Ge3SnSi2N8 [R-3m] by HSE03 (remark: doubtful: it includes the strain energy of another functional's geometry) -> ΔE_mix vs. R-3m Ge3Si3N8 and R-3m Ge3Sn3N8 83.01 meV/atom